Computed values

## Sn(101) contact to ZrSe2 monolayer
r2SCAN+rVV10 results
ideal work of separation (unrelaxed): 0.467 J/m2
sheet-to-surface distance: 3.006 Å
WF of the contact: 4.161 eV
vacuum level (VL) shift due to the added sheet: 0.950 eV

## monolayer ZrS2 on Au(111)
r2SCAN+rVV10 results
ideal work of separation (unrelaxed): 0.621 J/m2
sheet-to-surface distance: 2.671 Å
WF of the contact: 5.282 eV
vacuum level (VL) shift due to the added sheet: -0.006 eV